DFT results

## ScAlO3 (space group R32), R32 order with 88% unlike pairs
MACE-MPA-0 (machine-learned potential) results
formation energy: -3.34 eV per atom